First-principles data

According to PBE+D3(BJ), the Mg2ZnSTe2(11-20) surface in No. 156 (4.3 Å slab) has an electron affinity of 2.98 eV.

At the DFT-PBE level, the (11-20) surface of Pb2SSe in P3m1 (5.0 Å film) shows an electron affinity of 2.76 eV.

At the WC level, a sheet of SnPtSe4 in P2/m (1 layer) shows an electron affinity of 4.60 eV.

According to WC, a (010) film of Ta2O5 (about 13 Å thick) has an electron affinity of 4.91 eV.

According to PBE+D3(BJ), a two-dimensional (2D) nanosheet of CdCl2 in No. 166 (1 monolayer) has an electron affinity of 4.00 eV.

According to LAK, the gamma-P3N5(100) surface in No. 44 (5.2 Å slab) has an electron affinity of 4.67 eV.

According to DFT-PBE, the (11-20) surface of CuPt-ordered InGaSb2 in R3m (4.5 Å film) has an electron affinity of 3.83 eV.

According to DFT-PBE, a two-dimensional (2D) nanosheet of MoSeTe in No. 164 (1 monolayer) (remark: doubtful) has an electron affinity of 4.17 eV.

According to LAK, the Mg5ZnO6(010) surface in No. 65 (19.0 Å slab) has an electron affinity of 1.59 eV.

At the DFT-r2SCAN level, the ordered Sn0.25Si0.75(11-20) surface in No. 156 (d_slab = 10.1 Å, hydrogen termination) shows an electron affinity of 3.36 eV.

At the PBE+D4 level, a neutral vacancy on the Se sublattice (V_Se) (site 2 of 6) in a sheet of Bi3SbSe6 (20-atom supercell) (remark: doubtful) shows an electron affinity of 4.81 eV.

At the PBE+D3(BJ) level, a sheet of Mo2S3Te in P21/m (1 layer) (remark: doubtful) shows an electron affinity of 3.54 eV.

At the rev-vdW-DF2 level, the α-LiSiNO(100) surface (7.8 Å slab) shows an electron affinity of 2.74 eV.

According to PBE+D3, the (010) surface of CdHgZn2S4 in Cm (3.9 Å film) has an electron affinity of 3.70 eV.

At the DFT-PBEsol level, the ordered Ge0.5Si0.5O2(010) surface in No. 65 (12.3 Å slab) shows an electron affinity of 5.49 eV.

At the DFT-PBE level, the (001) surface of LaNbO4 in I41/a (11.7 Å film) shows an electron affinity of 3.02 eV.

According to HSE06@PBE, a sheet of Ga4Te2SeS in Pm (2 layers) (remark: doubtful) has an electron affinity of 4.01 eV.

At the LAK level, a two-dimensional (2D) nanosheet of Sb2Te3 shows an electron affinity of 4.08 eV.

At the DFT-PBE level, the Ga3NAs2(11-20) surface in No. 156 (7.5 Å slab) shows an electron affinity of 4.27 eV.

According to DFT-PBEsol, the NaAs(100) surface in No. 19 (5.9 Å slab) has an electron affinity of 3.37 eV.

According to DFT (LDA), the cubic AlP(110) surface (7.8 Å slab) has an electron affinity of 4.56 eV.

At the HSE06@PBE level, the (110) surface of BeZnO2 in I-42d (4.5 Å film) shows an electron affinity of 3.17 eV.

According to DFT-PBEsol, the Sn2Ge3S2Te3(010) surface in No. 8 (4.1 Å slab) has an electron affinity of 3.81 eV.

At the RPBE level, the rock-salt LiCl(110) surface in No. 225 (20.0 Å slab) shows an electron affinity of 1.53 eV.

At the DFT-PBE level, the ordered Ba0.5Sr0.5Cl2(101) surface in No. 123 (12.3 Å slab) shows an electron affinity of 1.87 eV.

At the DFT-PBEsol level, the (100) surface of BaTa2O6 in Pbam (12.2 Å film) shows an electron affinity of 3.21 eV.

According to HSE06@PBE, a (0001) surface slab of Si3N4 (thickness ~7 Å, Sb replacing the outermost N atoms) has an electron affinity of 3.44 eV.

At the DFT-PBE level, the In2GaAlN4(11-20) surface in No. 156 (6.7 Å slab) shows an electron affinity of 4.46 eV.

According to HSE06@PBE, the ordered Cd0.5Zn0.5S(11-20) surface in No. 160 (6.0 Å slab) has an electron affinity of 3.71 eV.

According to HSE06@PBE, a sheet of InGaSeTe in P3m1 (3 layers) (remark: doubtful) has an electron affinity of 4.62 eV.

At the DFT-PBEsol level, the (010) surface of YSc2InAlN5 in Imm2 (6.9 Å film) shows an electron affinity of 3.04 eV.

At the DFT-PBE level, the SnSi2Ge3(11-20) surface in No. 156 (d_slab = 8.2 Å, hydrogen termination) shows an electron affinity of 3.50 eV.